Q: What does HSE give for the (11-20) surface of Sn2Ge3SeTe4 in R3m (6.5 Å film) (remark: doubtful: the cell's symmetry or starting geometry may have kept it from a lower structure)?
A: The calculated E_gap is 0.94 eV.

Task: estimate the HISS result for the (11-20) facet of HfGa2CdO6 in P-3m1 (6.8 Å film).
Answer: calculated E_gap 4.13 eV

Q: What does r²SCAN give for Al2Rh2Si in P-3m1?
A: The atomic volume is 14.8 Å³ per atom.

Task: estimate the r2SCAN+rVV10+SOC result for Si substituting for Ge (site 3 of 5) in SnGe11 in P31m (1 in 66) (remark: doubtful: it includes the strain energy of another functional's geometry).
Answer: ΔE_sub 0.10 eV

Q: What does vdW-DF2 give for the (110) surface of Cs3Au2Br in P4/mmm (5.9 Å film)?
A: The VBM depth below vacuum is 4.48 eV.

Q: What does GGA-PBEsol give for the (100) surface of Ti5ZnSb2 in I4/mcm (10.4 Å film)?
A: The electronic DOS in a window of about ±0.2 eV centered on the Fermi energy is 1.133 states/eV per atom.

Task: estimate the HSEsol result for the (100) surface of InAl4PSb4 in I-4 (19.2 Å film).
Answer: electron affinity (EA) 4.27 eV

Task: estimate the r²SCAN result for a thin (11-20)-oriented layer of CuScO2 (about 10 Å thick, with In for the outermost Sc).
Answer: VBM depth below vacuum 4.43 eV

Q: What does HSE give for Fe5C2 in C2/c?
A: The electronic DOS in a window of about ±0.4 eV centered on the Fermi energy is 0.273 states/eV per atom, the spin polarization P close to the Fermi level is -19.35 % and the maximum local spin moment is 2.741 Bohr magnetons.

Q: What does HSE give for the (001) facet of Pt4Ru5 in I4/mmm (5.7 Å film)?
A: The electronic DOS in a window of about ±0.2 eV centered on the Fermi energy is 0.785 states/eV per atom.

Task: estimate the r2SCAN+SOC result for ordered PbS0.4Se0.6 in Immm.
Answer: atomic volume 28.2 Å³ per atom

Task: estimate the TM result for Ti8N4O in P-4m2.
Answer: electronic DOS in a window of about ±0.4 eV centered on the Fermi energy 0.601 states/eV per atom